{"formula": "ZrTiN2", "sg": "I41/amd", "case": "neutral Zr-on-Ti antisite, 32-atom cell", "xc": "r²SCAN", "DOS near E_F (about ±0.4 eV) [states/eV per atom]": 0.404}